Simulation summary

LaScF6 (space group Fm-3m) by r2SCAN + spin-orbit coupling -> bandgap (r2SCAN, SOC included) 7.52 eV